{"compound": "bare monoclinic HfO2(-111)", "system": "F atom (in F4W; bonded to W; F-W 1.84 Å) of the adsorbed product of the step WF5* → WF4* + F* (earlier: WF6 dissociates at its bond to F), coverage 0.76 per nm²", "method": "PBEsol ΔSCF on r2SCAN+rVV10 geometries", "remark": "not checked against measurements; the product may have lower forms", "core-level F 1s binding-energy shift (relative to F bonded to W in gaseous WF6) [eV]": -2.28}
{"compound": "(2×1)-reconstructed Si(100) surface with each dimer atom capped by one F", "system": "F atom (bonded to Si of the surface) of reacted hexafluorobutadiene (split into C4F5 (on Si) and F (on Si)), coverage 0.85 per nm²", "method": "PBEsol ΔSCF on r2SCAN+rVV10 geometries", "remark": "not checked against measurements; other products may be lower", "core-level F 1s binding-energy shift (relative to F bonded to C in gaseous C4F6, F-C 1.35 Å) [eV]": -1.51}
{"compound": "NH-terminated TiN(111) (1 ML of NH on the sites of the next N layer)", "system": "F atom (bonded to Ti of the surface) of adsorbed atomic F, coverage 1.08 per nm²", "method": "RPBE ΔSCF on r2SCAN+rVV10 geometries", "remark": "not checked against measurements; an idealized termination; a bond of the surface opens; the hole is probably overscreened in this small cell", "core-level F 1s binding-energy shift (relative to F bonded to H in gaseous HF, after adding the adsorbate-free surface's work function) [eV]": -6.39}
{"compound": "bare Cu(111)", "system": "F atom (bonded to 2 Cu of the surface) of intact adsorbed IF5, coverage 1.14 per nm²", "method": "RPBE ΔSCF on r2SCAN+rVV10 geometries", "remark": "not checked against measurements; partly dissociated, with a bond stretched by over 18%", "core-level F 1s binding-energy shift (relative to F bonded to I in gaseous IF5, a mean over 5 such atoms, after adding the adsorbate-free surface's work function) [eV]": -5.22}
{"compound": "Al₂O₃(0001) (α phase, clean surface)", "system": "F atom (in F3S; bonded to S; F-S 1.56 Å; one of 2 alike) of reacted SF4 (split into F3S (on O) and F (on Al)), coverage 0.73 per nm²", "method": "HSE06 ΔSCF on r2SCAN+rVV10 geometries", "remark": "not checked against measurements; other products may be lower; less sure, as electrons probably drifted into a level that the hole pulls down", "core-level F 1s binding-energy shift (relative to F bonded to S in gaseous SF4, a mean over 4 such atoms) [eV]": -0.79}
{"compound": "rutile (TiO₂)", "system": "complex formed by a F-for-O substitution and a vacant Ti site (F_O–Va_Ti), charge -3, atom: F with 2 Ti at 1.95 to 2.02 Å, part of the defect", "method": "PBEsol ΔSCF on r2SCAN geometries", "remark": "such values missed their lab check, which had only other elements", "core-level F 1s binding-energy shift (relative to F on O's site at charge +1) [eV]": -0.62}
{"compound": "AlN(10-10), with one OH on each top Al and one H on each top N", "system": "F atom (bonded to W, and to Al of the surface; accepting an H bond from N) of intact adsorbed WF6, coverage 1.08 per nm²", "method": "r2SCAN ΔSCF on r2SCAN+rVV10 geometries", "remark": "not checked against measurements; the surface is metastable, as it has a lower form; partly dissociated, with a bond stretched by over 18%; at best metastable, as a reacted form is lower; a bond of the surface opens", "core-level F 1s binding-energy shift (relative to F bonded to W in gaseous WF6) [eV]": -2.46, "initial-state part of the F 1s shift (relative to F bonded to W in gaseous WF6) [eV]": -1.46, "final-state (screening) part of the F 1s shift (relative to F bonded to W in gaseous WF6) [eV]": -1.00}
{"compound": "bare Pd(111) surface", "system": "F atom (in F5W; bonded to W; F-W 1.89 Å; one of 4 alike) of the adsorbed product of the step WF6 → WF5* + F*, coverage 0.95 per nm²", "method": "r2SCAN ΔSCF on r2SCAN+rVV10 geometries", "remark": "not checked against measurements; the product may have lower forms", "core-level F 1s binding-energy shift (relative to F bonded to W in gaseous WF6, after adding the adsorbate-free surface's work function) [eV]": -4.51, "initial-state part of the F 1s shift (relative to F bonded to W in gaseous WF6, after adding the adsorbate-free surface's work function) [eV]": -1.53, "final-state (screening) part of the F 1s shift (relative to F bonded to W in gaseous WF6, after adding the adsorbate-free surface's work function) [eV]": -2.98}
{"compound": "amorphous SiO₂ with 4.1 Si-CH₃ groups/nm²", "system": "F atom (bonded to C of the surface) of reacted ClF3 (split into ClF (with no bond to the surface), CH3F (with CH3 from the slab, with no bond to the surface) and F (on Si)), coverage 0.69 per nm²", "method": "r2SCAN ΔSCF on r2SCAN+rVV10 geometries", "remark": "not checked against measurements; one small patch, and a learned potential made the glass; other products may be lower", "core-level F 1s binding-energy shift (relative to F bonded to Cl in gaseous ClF3, a mean over 3 such atoms) [eV]": -1.97, "initial-state part of the F 1s shift (relative to F bonded to Cl in gaseous ClF3, a mean over 3 such atoms) [eV]": -2.10, "final-state (screening) part of the F 1s shift (relative to F bonded to Cl in gaseous ClF3, a mean over 3 such atoms) [eV]": 0.13}
{"compound": "bare Si0.5Ge0.5(100), with buckled dimers (p(2×2))", "system": "F atom (bonded to C; one of 6 alike) of intact adsorbed hexafluoroacetylacetone (enol), coverage 0.82 per nm²", "method": "PBEsol ΔSCF on r2SCAN+rVV10 geometries", "remark": "not checked against measurements; one random arrangement of the alloy", "core-level F 1s binding-energy shift (relative to F bonded to C in gaseous Hhfac, a mean over 6 such atoms) [eV]": -1.59}
{"compound": "hexagonal La₂O₃", "system": "complex formed by a F-for-O substitution and a Si-for-La substitution (F_O–Si_La), charge 0, on the O site with 4 La at 2.37 to 2.45 Å, atom: F with 3 La at 2.46 to 2.50 Å and 3 O at 2.80 to 3.08 Å, part of the defect", "method": "HSE06 ΔSCF on r2SCAN geometries", "remark": "such values missed their lab check, which had only other elements", "core-level F 1s binding-energy shift (relative to F on O's site at charge +1) [eV]": -0.71}
{"compound": "4H-SiC", "space_group": "P63mc", "system": "F on C's site next to Ge on Si's site, 4H polytype, charge +1, on the C site with 4 Si at 1.89 Å and the Si site with 4 C at 1.89 to 1.90 Å, atom: F with 2 Si at 1.79 to 1.80 Å, part of the defect", "method": "HSE06 ΔSCF on r2SCAN geometries", "remark": "such values missed their lab check, which had only other elements", "core-level F 1s binding-energy shift (relative to F on C's site at charge +1) [eV]": 0.00}
{"compound": "bare Ir(111) surface", "system": "F atom (bonded to S; F-S 1.57 Å; one of 2 alike) of intact adsorbed SF4, coverage 0.98 per nm²", "method": "PBEsol ΔSCF on r2SCAN+rVV10 geometries", "remark": "not checked against measurements; at best metastable, as a reacted form is lower", "core-level F 1s binding-energy shift (relative to F bonded to S in gaseous SF4, F-S 1.56 Å, after adding the adsorbate-free surface's work function) [eV]": -3.03}
{"compound": "bare Co(0001)", "system": "F atom (bonded to N; one of 3 alike) of intact adsorbed NF3, coverage 1.19 per nm²", "method": "RPBE ΔSCF on r2SCAN+rVV10 geometries", "remark": "not checked against measurements; at best metastable, as a reacted form is lower", "core-level F 1s binding-energy shift (relative to F bonded to N in gaseous NF3, after adding the adsorbate-free surface's work function) [eV]": -4.06}
{"compound": "Mo(110), with half a layer of O in threefold hollows (2×1)", "system": "F atom (bonded to 3 Mo of the surface; one of 2 alike) of reacted ClF3 (split into Cl (on Mo) and 3 × F (on Mo)), coverage 0.89 per nm²", "method": "RPBE ΔSCF on r2SCAN+rVV10 geometries", "remark": "not checked against measurements; other products may be lower", "core-level F 1s binding-energy shift (relative to F bonded to Cl in gaseous ClF3, a mean over 3 such atoms, after adding the adsorbate-free surface's work function) [eV]": -3.62}
{"compound": "bare GaAs (110) substrate", "system": "F atom (bonded to 2 Ga of the surface) of reacted SF6 (split into F3S (with no bond to the surface) and 3 × F (on Ga)), coverage 0.74 per nm²", "method": "HSE06 ΔSCF on r2SCAN+rVV10 geometries", "remark": "not checked against measurements; other products may be lower", "core-level F 1s binding-energy shift (relative to F bonded to S in gaseous SF6) [eV]": -5.38}